Simulation summary

compound & system & functional & result \\
\hline
transition state of the gas-phase abstraction Sc(Me-amd)Cp2 + CH3 → Sc(CH3NC(CH2)NCH3)Cp2 + CH4 & doublet path; Me-amd: N,N'-dimethylacetamidinate & ωB97X-D3(BJ) & C···H separation in the bond undergoing cleavage 1.30 Å; C-H Mayer bond order (breaking bond) 0.55; length of the forming C–H bond 1.39 Å; Mayer bond order of the forming C-H bond 0.50 \\
reactant complex of Sc(N(CH3)2)3 + NH2 → Sc(CH3NCH2)(N(CH3)2)2 + NH3 (gas-phase abstraction) & in the doublet electronic state & ωB97X-D3(BJ) & interatomic distance R(C-H) for the bond cleaved during the reaction 1.11 Å; Mayer bond order (MBO) of the C–H bond cleaved during the reaction 0.94; r_N–H (bond formed during the reaction) 2.92 Å; Mayer bond order (MBO) of the N–H bond created during the reaction 0.00 \\